At the r²SCAN level, Mg3Au4In4 [Immm] shows a formation energy from the elements of -0.36 eV atom⁻¹. According to r²SCAN, LaNbRh2Bi2 [Pmn21] has a formation energy from the elements of -0.64 eV atom⁻¹. At the r²SCAN level, Rh2Au3Zn4 [P-3m1] shows a formation energy from the elements of -0.30 eV atom⁻¹. According to r2SCAN+U, La3Al2TiO9 [C2/m] has a formation energy from the elements of -3.62 eV atom⁻¹. At the r²SCAN level, CaIr3Si7 [R-3c] shows a formation energy from the elements of -0.67 eV atom⁻¹. At the r²SCAN level, SrNiPu2N4 [Cmcm] shows a formation energy from the elements of -1.12 eV atom⁻¹. According to r²SCAN, Y5CuPb3 [P63/mcm] has a formation energy from the elements of -0.65 eV atom⁻¹. At the r²SCAN level, KMg2ReN4 [Pmn21] shows a formation energy from the elements of -0.70 eV atom⁻¹. According to r²SCAN, K4CePa3O12 [Im-3m] has a formation energy from the elements of -3.16 eV atom⁻¹. According to r²SCAN, CsSi (cesium monosilicide) [I41/acd] has a formation energy from the elements of -0.15 eV atom⁻¹. According to r2SCAN+rVV10, SeOF2 (seleninyl fluoride) [Pca21] has a formation energy from the elements of -1.47 eV atom⁻¹. According to r²SCAN, Na3Sc3TiS8 [R-3m] has a formation energy from the elements of -1.90 eV atom⁻¹. According to r²SCAN, Sr2NF [R-3m] has a formation energy from the elements of -2.07 eV atom⁻¹. According to r2SCAN+rVV10, Hg2ZnBr6 [C2/c] has a formation energy from the elements of -0.67 eV atom⁻¹. According to r²SCAN, Zr2OsSi2 [P4/mbm] has a formation energy from the elements of -0.93 eV atom⁻¹. According to r²SCAN, Ta3W2Fe [P4/mmm] has a formation energy from the elements of -0.06 eV atom⁻¹.